Calculated properties

Within r²SCAN+rVV10, the reaction SiH3(g) + H* → SiH4(g) (abstraction by a radical) at a surface C atom on H-covered 4H-SiC(000-1) (0.98 nm² cell) (remark: its k-points omit Γ, so the gap may be too wide) is found to have a slab HOMO energy vs. vacuum before reaction of -4.18 eV, an energy of the slab's lowest unoccupied state relative to the vacuum level before reaction of -0.94 eV and a highest occupied level of the slab relative to the vacuum level after the reaction and removal of any gaseous product of -4.28 eV. An In atom (bonded to 5 O; 2.11 Å from the defect) at an O vacancy (charge +2; the missing O was bonded to 3 In and 1 Ga; nearest metals In at 2.1 Å, Ga at 2.1 Å, In at 2.4 Å, In at 2.7 Å and Ga at 3.1 Å) in indium gallium oxide (amorphous, 2 In per 1 Ga) was studied in r2SCAN (remark: not checked against measurements; a learned potential made the glass; without the cell's charged background, about 0.2 eV higher per unit of positive charge; with the core hole its sign may differ), where its initial-state In 1s core-level binding energy shift relative to the In average in the defect-free film equals 0.66 eV and its initial-state In 1s core-level shift (CLS) from the same atom's binding energy in the pristine structure equals 0.33 eV. Within r2SCAN, S substituting for Ti at the coincidence interface of C54 TiSi2(001) with Si-terminated 3C-SiC(111) (one solute atom per 0.59 nm², matched at 3:7 surface cells, rotated by 10.7°, SiC strained by 1.6% and 1%, with a the shortest axis and c the longest) (remark: not checked against measurements; an idealized interface, with no sites tried inside the SiC) is found to have a free surface segregation energy, bulk TiSi$_2$ substitutional site → TiSi$_2$ fracture surface (negative when surface-bound) of -4.60 eV. the gas-phase protolysis Rh(CH2CHCH2)3 + H2O2 → Rh(CH2CHCH2)2(OOH) + CH3CHCH2 was studied in r²SCAN-D4//ωB97X-D3(BJ) (remark: the same calculation in ωB97M-V missed its lab check on activation energies; the saddle lies below the separated products), where its 298 K activation enthalpy for the singlet channel measured from the separated-reactant asymptote equals 12.5 kJ mol⁻¹. TiO$_2$ in the anatase structure (C2/c film in (112) orientation, strained +2% along both in-plane directions) was studied in HSE06 on r²SCAN+rVV10 geometries (remark: not checked against measurements), where its calculated energy gap equals 3.65 eV. the reaction Ni(Cp)* → Ni(cyclo[CCHCHCHCH])* + H* on Al/Ni-terminated NiAl(110) precovered with 3.2 I per nm² (0.94 nm² cell) was studied in optB88-vdW//rev-vdW-DF2 (remark: the same calculation in rev-vdW-DF2 missed its lab check on clean surfaces' barriers; the barrier may be too high, as the path starts above the reactants' lowest state; it binds differently on the clean surface), where its ΔE$_{TS}$ relative to the clean surface (gas-phase reference for both) equals -0.03 eV. Within transition-state theory on r²SCAN+rVV10, the reaction [C2H3O2]* + Ru(tmm)(CO)3 → [C2H3O2]Ru(tmm)(CO)2* + CO (Ru(tmm)(CO)3 = tricarbonyl(trimethylenemethane)ruthenium) at a full inhibitor layer of acetic acid (bound by AcOH + OH* → C2H3O2* + H2O; 3.4 per nm²), less one molecule per cell, on a-SiO$_2$ (4.1 OH/nm²) (1.45 nm² supercell, gas pressure 10 Pa) (remark: not checked against measurements; an unconfirmed saddle; one patch of a glass that a learned potential made; the slab has a lower form; with estimated vibrations) is found to have a log10 of the attempt frequency for reaction from the adsorbed state in s⁻¹ at 250 °C of 12.5 and a decadic logarithm of the rate coefficient in s⁻¹ for reaction out of the adsorbed state at 250 °C of -5.7. Within HSE06 on r²SCAN+rVV10 geometries, antipolar Pbca HfO$_2$ co-doped with 6.25% Ta on the cation sublattice and 3.12% N on the anion sublattice (unstressed, disorder represented by a single Hf$_{30}$Ta$_2$O$_{62}$N$_2$ quasirandom cell) (remark: not checked against measurements) is found to have a calculated energy gap (counting any defect levels) of 5.05 eV. A Ga atom (bonded to 4 N at 1.95 to 1.97 Å; 1.6 Å into the Al0.25Ga0.75N from the interface at the N face (000-1) of Al0.25Ga0.75N) in a stack of Al$_2$O$_3$ layer on the (0001) surface of Al$_{0.25}$Ga$_{0.75}$N was studied in r²SCAN ΔSCF on HSE06 geometries (remark: atoms' shifts narrowly missed their lab check; one small model of the interface; the glass has partly ordered), where its Ga 2p CLS vs. mean BE inside Al$_{0.25}$Ga$_{0.75}$N equals 0.06 eV. Al(pentane-2,4-dionato)I2 adsorbate on IrAl(110) with mixed Al/Ir termination (acac: acetylacetonate) was studied in optB88-vdW//rev-vdW-DF2 (remark: the same calculation in rev-vdW-DF2 missed its lab check on binding energies; some starts fell apart, so it may be short-lived), where its harmonic-oscillator adsorption free energy at 10 Pa, 200 °C equals -0.69 eV, its harmonic-oscillator adsorption free energy at 10 Pa, 300 °C equals -0.34 eV and its harmonic-oscillator adsorption free energy at 10 Pa, 400 °C equals -0.01 eV. An O atom (neighbours In at 2.08 Å (which has 5 O), In at 2.10 Å (5 O), In at 2.13 Å (6 O); 2.52 Å from the defect) at an O vacancy holding one H (charge +1; as H on metal; the missing O was bonded to 3 In and 1 Zn; nearest metals In at 2.0 Å, In at 2.2 Å, Zn at 2.3 Å, In at 2.4 Å and Zn at 3.2 Å) in amorphous In-Ga-Zn oxide (In:Ga:Zn = 4:1:1) was studied in r²SCAN ΔSCF (remark: not checked against measurements; a learned potential made the glass; without the cell's charged background, about 0.2 eV higher per unit of positive charge), where its O 1s BE shift vs. mean O BE of the defect-free film equals 0.35 eV. La on Ta's site in a stack of amorphous Ta$_2$O$_5$ between TiN(001) electrodes with 5.2 more O per nm² (in amorphous Ta$_2$O$_5$, 10.3 Å from the outermost electrode layer at interface 1, site with 7 O nearest neighbours, areal density 8.6×10¹³ cm⁻²) was studied in r2SCAN (remark: one site in one model), where its defect charge state with E$_F$ aligned to the electrode Fermi level equals -2 e, its defect-to-electrode electron transfer (Bader charge analysis) equals -0.54, its QTAIM atomic charge of La equals 2.22 e and its shortest interatomic distance from the La atom to a bonded neighbor, O equals 2.26 angstrom. one Hf atom on an unsupported 1H-MoS$_2$ monolayer in which a single Mo is replaced with Nb (adatom binding site, substrate supercell of 81 atoms) was studied in r²SCAN+rVV10, where its highest occupied molecular orbital (HOMO) energy with respect to the vacuum on the atom's side of the sheet equals -4.69 eV and its lowest unoccupied eigenvalue aligned to the electrostatic vacuum potential on the atom's side equals -4.05 eV. An H atom (neighbours Zn at 1.66 Å (which has 3 O), Zn at 1.72 Å (3 O); nearest O at 2.91 and 2.95 Å) at an O vacancy holding two H (charge +2; as one H on metal and a hydroxyl; the missing O was bonded to 1 Ga and 3 Zn; nearest metals Zn at 1.8 Å, Zn at 1.9 Å, Zn at 2.7 Å, Ga at 3.1 Å and In at 3.4 Å) in non-crystalline InGaZnO$_4$ was studied in LAK on r²SCAN geometries (remark: such values missed their lab check, which had only other elements; a learned potential made the glass; the sign means little, as η is near 1), where its NQCC C_Q for ²H equals -0.042 MHz and its electric field gradient asymmetry parameter equals 0.95. Within r²SCAN + harmonic transition-state theory, migration of the S interstitial in titanium nitride (TiN) (space group Fm-3m) (at the energy minimum S displaces one N atom and sits on its lattice site) (remark: not checked against measurements; the small cell strains the interstitial, raising its energy; the small cell strains the saddle, raising its energy; most of the impurity would be trapped at vacancies, so a measured diffusivity would be lower) is found to have a log₁₀ D (D in m²/s) at 100 °C of -46.7, a log₁₀ D (D in m²/s) at 400 °C of -28.9, a log₁₀ D (D in m²/s) at 800 °C of -20.6, an apparent activation energy of the diffusion coefficient at 400 °C of 2.95 eV and a log10 of the diffusion pre-exponential factor D$_0$ (m²/s) at 400 °C of -6.8. Within PBEsol, CsCl-type ScIr (after r2SCAN structural relaxation) is found to have an average Fermi velocity of 7.11 ×10⁵ m/s.